a-SiO₂ (4.1 OH/nm²), reaction O-[C2H6ClSi]* + MoCl5 → O-MoCl4* + [C2H6ClSi]Cl at a full inhibitor layer of dichlorodimethylsilane (bound by SiMe2Cl2 + H* → SiC2H6Cl* + HCl; 2.8 per nm²), slab cell with a surface area of 1.45 nm² / HSE06-D3(BJ)//r2SCAN+rVV10 (remark: not checked against measurements; an unconfirmed saddle; one patch of a glass that a learned potential made; the slab has a lower form) / transition-state energy relative to the separated reactants 2.00 eV / activation barrier from the adsorbed state 2.66 eV
bare Ru(0001), reaction Ti(NMe2)4 → C8H23N4Ti* + H* (by C-H scission; Ti(NMe2)4 = tetrakis(dimethylamido)titanium) at a full inhibitor layer of butanethiol (bound by BuSH → C4H9S* + ½ H2; 5.7 per nm²), 1.57 nm² cell / optB88-vdW//r2SCAN+rVV10 (remark: not checked against measurements; a surface atom is drawn up, over an unknown barrier; from a constrained structure, not a true saddle) / transition-state energy relative to the separated reactants 4.23 eV / activation barrier from the adsorbed state 5.04 eV / ETS(inhibited) − ETS(uninhibited), each at its best site 6.76 eV
a-Al₂O₃ (7.2 OH/nm²), reaction [C2H3O2]* + Mo(cht)(CO)3 → [C2H3O2]Mo(cht)(CO)2* + CO (Mo(cht)(CO)3 = tricarbonyl(cycloheptatriene)molybdenum) at a full inhibitor layer of acetic acid (bound by AcOH + OH* → C2H3O2* + H2O; 5.4 per nm²), less one molecule per cell,, slab cell with a surface area of 1.11 nm² / rev-vdW-DF2//r2SCAN+rVV10 (remark: not checked against measurements; from a constrained structure, not a true saddle; one patch of a glass that a learned potential made; the reference layer relaxed to a lower form; the slab has a lower form) / transition-state energy relative to the separated reactants 1.03 eV / activation barrier from the adsorbed state 1.77 eV
bare W(110) surface, reaction HfCp(NMe2)3 → C11H22HfN3* + H* (by C-H scission; HfCp(NMe2)3 = (cyclopentadienyl)tris(dimethylamido)hafnium) at a full inhibitor layer of 1,2,4-triazole (bound by triazole → C2H3N3*; 2.7 per nm²), slab cell with a surface area of 1.48 nm² / optB88-vdW//r2SCAN+rVV10 (remark: not checked against measurements) / transition-state energy relative to the separated reactants -0.41 eV / activation barrier from the adsorbed state 0.96 eV / ETS(inhibited) − ETS(uninhibited), each at its best site 2.11 eV
amorphous Si3N4 with 4.3 NH2 and 4.3 NH per nm², reaction [C2H3O2]* + MoO2Cl2 → Cl* + [C2H3O2]MoO2Cl at a full inhibitor layer of acetic acid (bound by AcOH + NH2* → C2H3O2* + NH3; 4.3 per nm²), less one molecule per cell,, 1.16 nm² cell / ωB97M-V//r2SCAN+rVV10 (remark: not checked against measurements; from a constrained structure, not a true saddle; its edge-sharing tetrahedra may be unusually reactive; one patch of a glass that a learned potential made; the slab has a lower form) / transition-state energy relative to the separated reactants 0.52 eV / activation barrier from the adsorbed state 1.90 eV